Simulation summary

With r²SCAN, we obtain for V2ZnTe2O10 (P-1) a vibrational free energy (50 K) of 70 meV/atom, a vibrational free energy (100 K) of 68 meV/atom, a vibrational free energy (200 K) of 59 meV/atom, a vibrational free energy (298 K) of 42 meV/atom, a vibrational free energy (600 K) of -44 meV/atom and a vibrational free energy (1000 K) of -212 meV/atom.
With r²SCAN, we obtain for YLa4N5 (I4) a vibrational free energy (50 K) of 41 meV/atom, a vibrational free energy (100 K) of 38 meV/atom, a vibrational free energy (200 K) of 23 meV/atom, a vibrational free energy (298 K) of -2 meV/atom, a vibrational free energy (600 K) of -120 meV/atom and a vibrational free energy (1000 K) of -334 meV/atom.
Calculations on type-IV clathrate silicon with r²SCAN yield a vibrational free energy (50 K) of 60 meV/atom, a vibrational free energy (100 K) of 59 meV/atom, a vibrational free energy (200 K) of 51 meV/atom, a vibrational free energy (298 K) of 35 meV/atom, a vibrational free energy (600 K) of -52 meV/atom and a vibrational free energy (1000 K) of -224 meV/atom.
Calculations on Ag6SiO8Se (I41/amd) with r²SCAN yield a vibrational free energy (50 K) of 57 meV/atom, a vibrational free energy (100 K) of 53 meV/atom, a vibrational free energy (200 K) of 36 meV/atom, a vibrational free energy (298 K) of 11 meV/atom, a vibrational free energy (600 K) of -104 meV/atom and a vibrational free energy (1000 K) of -312 meV/atom.
With r²SCAN, we obtain for ScLa3O6 (R-3) a vibrational free energy (50 K) of 51 meV/atom, a vibrational free energy (100 K) of 50 meV/atom, a vibrational free energy (200 K) of 38 meV/atom, a vibrational free energy (298 K) of 18 meV/atom, a vibrational free energy (600 K) of -82 meV/atom and a vibrational free energy (1000 K) of -273 meV/atom.
With r²SCAN, we obtain for Ru4Cu3LaO12 (Im-3) a vibrational free energy (50 K) of 63 meV/atom, a vibrational free energy (100 K) of 62 meV/atom, a vibrational free energy (200 K) of 54 meV/atom, a vibrational free energy (298 K) of 38 meV/atom, a vibrational free energy (600 K) of -47 meV/atom and a vibrational free energy (1000 K) of -216 meV/atom.
With r2SCAN+U, we obtain for VZnMg6O8 (P4/mmm) a vibrational free energy (50 K) of 70 meV/atom, a vibrational free energy (100 K) of 69 meV/atom, a vibrational free energy (200 K) of 64 meV/atom, a vibrational free energy (298 K) of 52 meV/atom, a vibrational free energy (600 K) of -21 meV/atom and a vibrational free energy (1000 K) of -174 meV/atom.
Calculations on PtGaO4 (I41md) with r²SCAN yield a vibrational free energy (50 K) of 75 meV/atom, a vibrational free energy (100 K) of 74 meV/atom, a vibrational free energy (200 K) of 67 meV/atom, a vibrational free energy (298 K) of 53 meV/atom, a vibrational free energy (600 K) of -23 meV/atom and a vibrational free energy (1000 K) of -178 meV/atom.
Calculations on pyrochlore Ru2Tm2O7 with r²SCAN yield a vibrational free energy (50 K) of 65 meV/atom, a vibrational free energy (100 K) of 64 meV/atom, a vibrational free energy (200 K) of 54 meV/atom, a vibrational free energy (298 K) of 38 meV/atom, a vibrational free energy (600 K) of -50 meV/atom and a vibrational free energy (1000 K) of -222 meV/atom.
With r2SCAN+rVV10, we obtain for NbAgCs2Se4 (Fddd) a vibrational free energy (50 K) of 20 meV/atom, a vibrational free energy (100 K) of 11 meV/atom, a vibrational free energy (200 K) of -20 meV/atom, a vibrational free energy (298 K) of -63 meV/atom, a vibrational free energy (600 K) of -237 meV/atom and a vibrational free energy (1000 K) of -528 meV/atom.
Calculations on SnFeMnTa (F-43m) with r²SCAN yield a vibrational free energy (50 K) of 31 meV/atom, a vibrational free energy (100 K) of 28 meV/atom, a vibrational free energy (200 K) of 10 meV/atom, a vibrational free energy (298 K) of -19 meV/atom, a vibrational free energy (600 K) of -150 meV/atom and a vibrational free energy (1000 K) of -383 meV/atom.
With r²SCAN, we obtain for Ba3Ho2Cu2PtO10 (C2/m) a vibrational free energy (50 K) of 53 meV/atom, a vibrational free energy (100 K) of 50 meV/atom, a vibrational free energy (200 K) of 38 meV/atom, a vibrational free energy (298 K) of 16 meV/atom, a vibrational free energy (600 K) of -88 meV/atom and a vibrational free energy (1000 K) of -283 meV/atom.
Calculations on LiZn(CO3)(OH) (Pmn21) with r²SCAN yield a vibrational free energy (50 K) of 123 meV/atom, a vibrational free energy (100 K) of 121 meV/atom, a vibrational free energy (200 K) of 114 meV/atom, a vibrational free energy (298 K) of 100 meV/atom, a vibrational free energy (600 K) of 29 meV/atom and a vibrational free energy (1000 K) of -112 meV/atom.
Calculations on Ca10P6O24Te (P-3) with r²SCAN yield a vibrational free energy (50 K) of 80 meV/atom, a vibrational free energy (100 K) of 79 meV/atom, a vibrational free energy (200 K) of 69 meV/atom, a vibrational free energy (298 K) of 53 meV/atom, a vibrational free energy (600 K) of -30 meV/atom and a vibrational free energy (1000 K) of -193 meV/atom.
Calculations on Sc2TeSe2 (Immm) with r2SCAN+rVV10 yield a vibrational free energy (50 K) of 28 meV/atom, a vibrational free energy (100 K) of 23 meV/atom, a vibrational free energy (200 K) of 1 meV/atom, a vibrational free energy (298 K) of -31 meV/atom, a vibrational free energy (600 K) of -175 meV/atom and a vibrational free energy (1000 K) of -425 meV/atom.
With r²SCAN, we obtain for V5Se4 (C2/m) a vibrational free energy (50 K) of 35 meV/atom, a vibrational free energy (100 K) of 32 meV/atom, a vibrational free energy (200 K) of 17 meV/atom, a vibrational free energy (298 K) of -10 meV/atom, a vibrational free energy (600 K) of -132 meV/atom and a vibrational free energy (1000 K) of -354 meV/atom.